| crystal | space group | theory | result |
|---|---|---|---|
| Cd4Be3Si3O12Se | No. 218 | DFT-HSE06 | computed minimum direct band gap 4.44 eV; computed E_gap with SO coupling 4.39 eV |
| Y3Rh8Cu | No. 160 | DFT-r2SCAN | width of the hyperbolic region 0.00 eV; ⟨ε_2^inter⟩ (800–2500 nm) 59 |
| LiCa3Bi2H | No. 62 | r2SCAN+rVV10 | V/N 24.8 Å3/atom |
| Y3CuGa2Al3 | No. 189 | DFT-r2SCAN | electric field gradient V_zz at Ga -8.15 ×10²¹ V/m²; asymmetry parameter η of the Ga EFG tensor 0.00; magnitude of the Ga quadrupole coupling constant 33.7 MHz; frequency of the uppermost Ga NQR line 16.9 MHz; electric field gradient V_zz at Al 0.80 ×10²¹ V/m²; asymmetry parameter η of the Al EFG tensor 0.64 |
| Na6ZnF8 | No. 225 | DFT-r2SCAN | electron density-of-states effective mass 0.58 m_0; electron effective density of states (Nc) at 300 K 1.1e+19 cm⁻³; energy offset of the second conduction band from the first 4.28 eV; hole effective mass 12 m_0; effective hole mass for density of states calculations 25 m_0; VB effective density of states at 300 K 3.1e+21 cm⁻³ |
| MgSe | No. 136 | r2SCAN+rVV10 | 4p-projected electron count per Se site in the occupied bands 5.4; centroid of the occupied Se 4p PDOS (E_VBM = 0) -1.44 eV |
| Ti2PtCu2AuZn2 | P-4m2 | DFT-r2SCAN | shortest Ti–Cu distance 2.62 Å; shortest Ti–Pt distance 2.62 Å; shortest Cu–Zn distance 2.65 Å; shortest Pt–Zn distance 2.65 Å; shortest Au–Zn distance 2.66 Å |
| Y2Th | No. 166 | DFT-r2SCAN | partial DOS of Y 4d states at E_F per eV and Y atom 0.90; partial DOS of Th 6d states at E_F per eV and Th atom 0.79; partial DOS of Th 5f states at E_F per eV and Th atom 0.35 |
| ZnCrAs2O7 | No. 14 | r2SCAN+U | 4p-projected electron count per As site in the occupied bands 1.1; centroid of the occupied As 4p PDOS (E_VBM = 0) -7.34 eV; 2p-projected electron count per O site in the occupied bands 4.9; centroid of the occupied O 2p PDOS (E_VBM = 0) -5.05 eV |
| RbIrCdH6 | P312 | DFT-r2SCAN | elastic tensor component C11 80.7 GPa; elastic tensor component C12 43.1 GPa; elastic tensor component C13 12.7 GPa; elastic tensor component C33 41.4 GPa; elastic tensor component C44 2.9 GPa; elastic tensor component C15 1.8 GPa |
| C18H15Cl3N2Zn | No. 2 | r2SCAN+rVV10 | E above hull 162 meV atom⁻¹; atomisation energy per atom 5.02 eV per atom; mass density 1.73 g/cc |
| Ni2RhBi4 | C2/m | DFT-r2SCAN | spectral reflectance R(λ) at 450 nm 54 %; spectral reflectance R(λ) at 550 nm 56 %; spectral reflectance R(λ) at 633 nm 59 %; spectral reflectance R(λ) at 650 nm 60 % |
| C22H30N12NiO8 | No. 2 | r2SCAN+rVV10 | separation of the two highest valence bands in the VBM spin channel 0.76 eV; depth of the opposite-spin valence-band top below the VBM 0.56 eV |
| ordered Ta1.5Nb0.5Ru | No. 65 | DFT-r2SCAN | G-modulus 109 GPa; modulus of elasticity in tension 285 GPa; Poisson's coefficient ν 0.31; mass density 14.2 g/cc; bulk modulus of elasticity 245 GPa; universal elastic anisotropy index 0.23 |
| BaSrMgAsP | No. 36 | r2SCAN+SOC | r2SCAN E_g w/ SOC 1.30 eV |
| Y2CoP | No. 11 | DFT-r2SCAN | average QTAIM atomic volume of Y 16.5 Å^3; average QTAIM atomic volume of Co 23.4 Å^3; average QTAIM atomic volume of P 25.9 Å^3 |